According to optB88-vdW//r2SCAN+rVV10, the reaction Hf(NMe2)4 → HfC8H24N4(H)* (in which the surface's O-H bond parts, with what it took from the surface in brackets; Hf(NMe2)4 = tetrakis(dimethylamido)hafnium) at a full inhibitor layer of (dimethylamino)dimethyl(3,3,3-trifluoropropyl)silane (bound by SiMe2(C2H4CF3)(NMe2) + H* → SiC5H10F3* + C2H7N; 1.7 per nm²), less one molecule per cell, on amorphous HfO2 film surface with an areal OH density of 6.7/nm² (simulation cell cross-section 1.19 nm²) (remark: not checked against measurements; a product has no bond to the surface, and might desorb; one patch of a glass that a learned potential made) has a reaction energy with the products still adsorbed, referenced to the separated reactants of -1.53 eV.
At the optB88-vdW//r2SCAN+rVV10 level, the reaction MoCl5 → MoCl4* + Cl* at a full inhibitor layer of methanesulfonic acid (bound by MeSO3H → CH3SO3* + ½ H2; 5.6 per nm²), less one molecule per cell, on bare TiN(100) (1.78 nm² cell) (remark: not checked against measurements) shows a reaction energy with the products still adsorbed, referenced to the separated reactants of -1.59 eV.
At the r2SCAN+rVV10 level, the reaction [C6H6N]* + Si(NCO)4 → NCO* + [C6H6N]Si(NCO)3 at a full inhibitor layer of aniline (bound by aniline → C6H6N* + ½ H2; 5.4 per nm²) on clean Cu(111) surface (simulation cell cross-section 1.48 nm²) (remark: not checked against measurements; a surface atom is drawn up, over an unknown barrier) shows a reaction energy with the products still adsorbed, referenced to the separated reactants of 0.83 eV.
According to r2SCAN+rVV10, the reaction Si-H* + Mo(PhEt)2 → Si-Mo(PhEt)(PhEt·H)* (Mo(PhEt)2 = bis(ethylbenzene)molybdenum) on SiO2(101) in the α-cristobalite phase functionalized with Si-H groups at 4.9 nm⁻² (simulation cell cross-section 1.63 nm²) (remark: not checked against measurements; the path runs on past a lower product) has a reaction energy with the products still adsorbed, referenced to the separated reactants of 0.80 eV.
At the RPBE//r2SCAN+rVV10 level, the reaction MoF6 → MoF5* + F* on Mo(110), with half a layer of O in threefold hollows (2×1) (1.12 nm² cell) (remark: not checked against measurements) shows a reaction energy with the products still adsorbed, referenced to the separated reactants of -0.49 eV.
At the ωB97M-V//r2SCAN+rVV10 level, the reaction [C6H6N]* + HfCl4 → Cl* + [C6H6N]HfCl3 at a full inhibitor layer of aniline (bound by aniline → C6H6N* + H*; 2.7 per nm²) on bare amorphous Al2O3 (1.11 nm² cell) (remark: not checked against measurements; one patch of a glass that a learned potential made) shows a reaction energy between isolated reactants and isolated products of 0.37 eV.
According to r2SCAN+rVV10, the reaction MoO2Cl2 → MoOCl2* + O* at a full inhibitor layer of butanethiol (bound by BuSH → C4H9S* + ½ H2; 6.1 per nm²), less one molecule per cell, on clean W(110) surface (simulation cell cross-section 1.48 nm²) (remark: not checked against measurements; the reference layer relaxed to a lower form) has a reaction energy with the products still adsorbed, referenced to the separated reactants of -4.54 eV.
According to RPBE//r2SCAN+rVV10, the reaction C4H10O3P* + H2O → BuPO3H2 + OH* at a full inhibitor layer of butylphosphonic acid (bound by BuPO3H2 → PC4H10O3* + ½ H2; 4.8 per nm²) on bare Pt(111) (1.67 nm² cell) (remark: r2SCAN+rVV10 missed its lab check on layers' densities and losses) has a reaction energy with the products still adsorbed, referenced to the separated reactants of 1.08 eV.
According to r2SCAN+rVV10, the reaction O-H* + Hf(NMe2)4 → O-Hf(NMe2)3* + HNMe2 (Hf(NMe2)4 = tetrakis(dimethylamido)hafnium) at a full inhibitor layer of butylphosphonic acid (bound by BuPO3H2 + OH* → PC4H10O3* + H2O; 3.4 per nm²), less one molecule per cell, on amorphous MoO3 with 4.1 OH/nm² (model of the native oxide on Mo) (simulation cell cross-section 1.46 nm²) (remark: not checked against measurements; a structure isn't fully relaxed; its electronic state is in doubt; one patch of a glass that a learned potential made; the reference layer relaxed to a lower form) has a reaction energy with the products still adsorbed, referenced to the separated reactants of -2.31 eV.
According to ωB97M-V//r2SCAN+rVV10, the reaction Si-H* + PH2(tBu) → Si-PH(tBu)* + H2 (PH2(tBu) = (tert-butyl)phosphine) on H-covered Si0.5Ge0.5(100)-(2×1) in which both atoms of every dimer carry one H each (simulation cell cross-section 1.22 nm²) (remark: not checked against measurements; one random arrangement of the alloy) has a reaction energy between isolated reactants and isolated products of -0.34 eV.
At the rev-vdW-DF2//r2SCAN+rVV10 level, the reaction Ru(acac)2(CO)2 → RuC12H14O6* (in which the surface's Si-Si bond parts; Ru(acac)2(CO)2 = bis(acetylacetonato)dicarbonylruthenium) on 2×1-reconstructed Si(100) with both atoms of each dimer terminated by one H apiece (simulation cell cross-section 2.36 nm²) (remark: not checked against measurements) shows a reaction energy with the products still adsorbed, referenced to the separated reactants of -0.14 eV.
At the RPBE//r2SCAN+rVV10 level, the reaction C2H3O2* + H2O → AcOH + OH* at a full inhibitor layer of acetic acid (bound by AcOH → C2H3O2* + ½ H2; 6.8 per nm²) on clean Co(0001) surface (simulation cell cross-section 1.47 nm²) (remark: r2SCAN+rVV10 missed its lab check on layers' densities and losses; other bonds change too) shows a reaction energy between isolated reactants and isolated products of -1.18 eV.
At the r2SCAN+rVV10 level, the reaction Ru(cymene)(chd·H)* + H2 → Ru(chd·H)(H2)* + cymene on β-Si3N4(0001) with 6.0 OH and 6.0 NH per nm², carrying the product of O-H* + Ru(cymene)(chd) → O-Ru(cymene)(chd·H)* (simulation cell cross-section 1.50 nm²) (remark: not checked against measurements; the slab has a lower form) shows a reaction energy between isolated reactants and isolated products of 1.07 eV.
According to rev-vdW-DF2//r2SCAN+rVV10, the reaction O-[C3H9Si]* + Hf(NMe2)4 → O-Hf(NMe2)3* + [C3H9Si]NMe2 (Hf(NMe2)4 = tetrakis(dimethylamido)hafnium) at a full inhibitor layer of (dimethylamino)trimethylsilane (bound by SiMe3(NMe2) + H* → SiC3H9* + C2H7N; 2.5 per nm²), less one molecule per cell, on amorphous Si2N2O functionalized with NH2 at 1.7/nm², OH at 3.4/nm² and NH at 3.4/nm² (simulation cell cross-section 1.18 nm²) (remark: not checked against measurements; its edge-sharing tetrahedra may be unusually reactive; one patch of a glass that a learned potential made; the slab has a lower form) has a reaction energy with the products still adsorbed, referenced to the separated reactants of 0.00 eV and a reaction energy between isolated reactants and isolated products of -0.58 eV.
According to rev-vdW-DF2//r2SCAN+rVV10, the reaction [C8H17S]* + RuO4 → [C8H17S]ORuO3* at a full inhibitor layer of 1-octanethiol (bound by OctSH → C8H17S* + ½ H2; 5.7 per nm²) on bare Ru(0001) (1.57 nm² cell) (remark: not checked against measurements; other bonds change too) has a reaction energy with the products still adsorbed, referenced to the separated reactants of -2.07 eV.
At the r2SCAN+rVV10 level, the reaction MoO2Cl2 → MoO2Cl* + Cl* at a full inhibitor layer of acetic acid (bound by AcOH → C2H3O2* + ½ H2; 5.2 per nm²) on pristine cubic TaN(100), distorted (simulation cell cross-section 1.54 nm²) (remark: not checked against measurements; the ideal slab's distortion is peculiar to this cell) shows a reaction energy with the products still adsorbed, referenced to the separated reactants of 0.81 eV.